Within PET-OMat-S (machine-learned potential), NiCo2RuSi8 (space group R3m, no. 160) is found to have a lowest optical phonon at the zone centre (negative if imaginary) of 74.20 cm⁻¹.